formula & space group & case & functional & remark & result \\
\hline
gas-phase reaction TiCpCl3 → TiCl3 + Cp & - & - & a collision-limit estimate on ωB97M-V//PBE0-D3(BJ) & not checked against measurements; unsure, as CCSD(T) disagrees & log10(k∞,max/s⁻¹) at 200 °C -12.0; log10(k∞,max/s⁻¹) at 300 °C -6.5; log10(k∞,max/s⁻¹) at 400 °C -2.6 \\
gas-phase reaction RuCp2 + Si(OCH3)(OSiH3)3 → Ru(CH3O)Cp + Si(OSiH3)3(cyclo[CHCHCHCHCH]) & - & second reactant: a molecular model of a methoxy group; surface modeled: silica & ωB97X-D3(BJ) & another of the model's groups binds in the highest saddle, which may lie too low & relative entropy ΔS of the singlet TS in step 1 of 2 at 298 K and 1 bar (separated reactants as zero) -239.6 J/(mol K); change in zero-point energy from the free reactants to the transition state of step 1 of 2 on the singlet surface 4.4 kJ/mol \\
COOH adsorbate on Ru(10-15) predosed with 1.2 dmbd per square nanometre & - & 1.69 nm² cell, dmbd: 2,3-dimethylbutadiene & r2SCAN+rVV10//rev-vdW-DF2 & the same calculation in rev-vdW-DF2 missed its lab check on clean surfaces & ΔE$_{form}$ with H$_2$O, CH$_4$ and H$_2$ gases as the energy reference 0.79 eV \\
Nb$_3$Al & Pm-3n & free-standing 0.58 nm diameter [110] nanowire, 11 atoms per unit cell, composition Al$_3$Nb$_8$ & RPBE on rescaled r2SCAN geometries & not checked against measurements; partly reconstructed from the ideal cut & excess energy with respect to bulk at 0 K with metallic aluminum as the reference for surplus atoms 1.508 eV per atom; surface energy per nominal area at 0 K (excess atoms referenced to Al metal) 1.96 J/m² \\
B4 ZnO & - & Os-on-Zn substitution, charge +1, spin 3/2, about Cs symmetry, nucleus: Zn with 4 O at 1.95 to 1.97 Å, 3.53 Å from the atom with the most spin, mean of 2 alike & DD-PBE0 on HSE06 geometries & the ground state is unsure; the isotropic part lacks core polarization & isotropic hyperfine coupling constant of ⁶⁷Zn 3.24 MHz; ⁶⁷Zn anisotropic hyperfine constant b (A∥ = a + 2b) 0.23 MHz \\
MeOH adsorbed on GaN(10-10), with one F on each top Ga and one H on each top N & - & molecularly adsorbed at 1.01 per nm² & r2SCAN+rVV10 & - & distortion energy of the surface on adsorption 0.09 eV; distortion energy of the adsorbate, E$_{dist}$,ads 0.01 eV; interaction energy between the distorted adsorbate and distorted surface -0.94 eV; nonlocal dispersion component of E$_{ads}$ -0.17 eV; ZPE change on adsorption 0.05 eV; maximum harmonic frequency of the adsorbate 3731 cm^-1 \\
4H-SiC & - & complex of a Mg-on-Si substitution and a Ti-on-Si substitution, 4H polytype, charge -1, spin 1/2, on the quasi-cubic site of Si and the quasi-cubic site of Si, about C1 symmetry, nucleus: Mg with 4 C at 2.07 to 2.18 Å, part of the defect, 2.18 Å from the atom with the most spin & hybrid DFT (HSE06) & the isotropic part lacks core polarization & smallest-magnitude principal value of the ²⁵Mg hyperfine tensor -1.82 MHz; ²⁵Mg principal hyperfine coupling constant of intermediate magnitude 8.10 MHz; ²⁵Mg principal hyperfine coupling constant of largest magnitude 8.13 MHz \\
gas-phase dissociative electron attachment e⁻ + Pt(OH)(dmap) → Pt(dmap)⁻ (rearranged) + OH & - & dmap: 1-dimethylamino-2-propoxo & r2SCAN-D4//ωB97X-D3(BJ) & not checked against measurements & thermodynamic energy threshold E$_{thr}$ at 0 K 2.84 eV \\
near-interface As vacancy at Al$_2$O$_3$ on cation-terminated In$_{0.5}$Ga$_{0.5}$As(001) & - & 4.9 Å below interface 1 on the In$_{0.5}$Ga$_{0.5}$As side, top Al$_2$O$_3$/cation-terminated In$_{0.5}$Ga$_{0.5}$As(001) interface & HISS & one site in one model; one charge is only metastable; the defect moves or rebonds away from this site; the same calculation in HSE06 missed its lab check & thermodynamic charge transition level ε(-1/-3) referenced to the In$_{0.5}$Ga$_{0.5}$As valence band maximum 1.33 eV \\
2H-MoS$_2$:Zr (P63/mmc, [Zr] = 3.7×10²⁰ cm⁻³, 2% of Mo sites) & - & layered bulk crystal, periodic neutral dopants, pristine r2SCAN+rVV10 cell, no SOC & LAK on r2SCAN+rVV10 geometries & not checked against measurements & calculated bandgap of the undoped material 1.080 eV \\
the gas-phase protolysis Rh(MeCp)(chd) + PH3 → Rh(PH2)(chd) + MeCpH & - & MeCpH: 1-methylcyclopentadiene, chd: 1,3-cyclohexadiene & ωB97M-V//ωB97X-D3(BJ) & - & Eckart tunneling correction factor for the highest transition state at 100 °C 1; Eckart tunneling correction factor for the highest transition state at 200 °C 1; Eckart tunneling correction factor for the highest transition state at 300 °C 1; Eckart tunneling correction factor for the highest transition state at 400 °C 1 \\
amorphous Ga2O3 & - & O atom (bonded to 3 Ga at 1.78 to 2.01 Å), defect-free, quenched sample 5 & LAK on r2SCAN geometries & such values missed their lab check; a learned potential made the glass & ¹⁷O quadrupolar coupling constant C_Q -4.57 MHz \\
monoclinic HfO2 & P21/c & Ba on Hf's site next to F on O's site, on the O site with 3 Hf neighbours at a mean 2.08 Å, net spin 1 μB at charge 0 and 0 μB at charge -1 & DD-r2SCAN & one charge is never the lowest (negative U); the host also self-traps holes; from an extrapolated curve; such barriers missed their lab check, and real ones can be far lower & classical hole-capture energy barrier from the crossing of the configuration-coordinate curves, initial charge -1 0.09 eV \\
ZrSiO$_4$ & I4$_1$/amd & Ca-on-Zr substitution, chemical potentials referenced to the elemental phases & rev-vdW-DF2 with HSE06 band edges & not checked against measurements & formation energy for E$_F$ in the middle of the band gap 3.26 eV; ground-state defect charge for E$_F$ − E$_V$ = E$_g$/2 -2 e \\
α-cristobalite SiO2(101) with 4.9 single silanols per nm² & - & etch step (*NH)Si(CH3)3 + HF(g) + H2O(g) → *NH2 + H2O(g) + SiF(CH3)3(g) (HF breaking the last Si-N back bond, with H2O as the proton's relay), 1.63 nm² cell & r2SCAN+rVV10 & - & d(N–H) of the new bond in the product 1.01 Å \\
α-Al$_2$O$_3$ & - & Pt at an interstitial site, charge +1, spin 1/2, about C1 symmetry, nucleus: O with 4 Al at 1.91 to 2.06 Å and 1 Pt at 2.23 Å, 2.23 Å from the atom with the most spin & r2SCAN on HSE06 geometries & - & ¹⁷O C$_Q$ 2.32 MHz; Voronoi spin population of the atom 0.088 electrons \\
HfZrO$_4$ & Pc & complex of an Al-on-Hf substitution and a Si-on-Hf substitution, polar orthorhombic phase, Hf and Zr in alternate (001) planes, charge -1, C1 symmetry, local vibrational mode: the highest of 3 & PBEsol at r2SCAN's lattice & its lab check passed, but had no case like this & vibrational frequency in the harmonic approximation 883 cm^-1 \\
bare Rh(111) & - & surface Rh atom (bonded to 9 Rh, and to Si of the adsorbate; level with the adsorbate-free surface's top heavy atom; one of 2 alike) beside the adsorbed product of the step SiH2Cl* → SiH2* + Cl* (earlier: SiH2Cl2 dissociates at its bond to Cl), coverage 1.01 per nm² & r2SCAN on r2SCAN+rVV10 geometries & the product may have lower forms & ground-state partial charge on Rh from Bader analysis -0.36 e; final-state Bader charge of Rh, including the core-hole charge -0.40 e; peak-to-peak variation of the initial-state rhodium 3d5/2 shift among like atoms 0.10 eV \\
gaseous Mg(NMe2) & - & name: (dimethylamido)magnesium & binary-encounter-Bethe (BEB) theory on Hartree-Fock orbitals with an ωB97M-V threshold & this method missed its lab check & total electron ionization (EI) cross-section maximum 11.6 Å² \\
cubic Sc$_2$O$_3$ & Ia-3 & complex of a N-on-O substitution and a N-on-O substitution, charge +2, C2 symmetry, local vibrational mode: the only one, mainly a stretch of N-N & RPBE at r2SCAN's lattice & its lab check passed, but had no case like this & vibrational frequency in the harmonic approximation 1435 cm^-1 \\
monolayer of SnSe$_2$ atop a polar Ga$_2$Se$_3$ monolayer isostructural with α-In$_2$Se$_3$ & - & 1×1/1×1 interface, polar sheet strained to commensurability, its P toward SnSe$_2$, contact on its CN = 4 side & r2SCAN+rVV10 & not checked against measurements; rough, as the gap is nearly or fully closed & voltage of the top-side vacuum with respect to the bottom-side vacuum 1.163 V \\
InGaZnO$_4$ (amorphous) & - & O atom (of those within 4 Å) whose 1s level changes most at an O vacancy holding one H (charge -1; with two electrons trapped on metals) & r2SCAN ΔSCF & not checked against measurements; a learned potential made the glass; most sites may ionize in a larger cell; some sites aren't minima in HSE06; some sites include a lasting rearrangement of the glass; most sites are probably less stable than at charge +1 & 1σ spread of the O 1s core-level binding-energy shift over 66 sites 0.46 eV \\
diamond cubic Si & Fd-3m & B on Si's site next to interstitial Si, net spin 0 μB at charge +1 and 1 μB at charge 0 & DD-r2SCAN & one charge is never the lowest (negative U); such values missed their lab check & structural relaxation energy of the q = +1 state from the atomic positions of the q = 0 state 0.69 eV; Huang–Rhys factor S for relaxation in charge state +1 from the geometry of charge state 0 24; energy of the effective phonon mode at charge +1, 1D configuration coordinate for the +1/0 transition 29 meV; energy of the effective phonon mode at charge 0, 1D configuration coordinate for the +1/0 transition 22 meV; full width at half maximum of the emission band at 0 K for hole capture at charge 0 0.16 eV \\
individual B atom on the (211) surface of Mo & - & - & r2SCAN+rVV10 & the slab's magnetism may be an artefact & d$_{TS}$(ad–Mo), shortest, lowest-barrier hop 2.14 Å; Δz from the clean surface's topmost atom, at the saddle point of the hop with the lowest activation energy 0.84 Å; QTAIM (Bader) charge at the saddle point of the lowest-barrier hop -0.70 e; Hirshfeld spin moment (absolute value) of the diffusing adatom at the top of the lowest hopping barrier 0.00 Bohr magnetons \\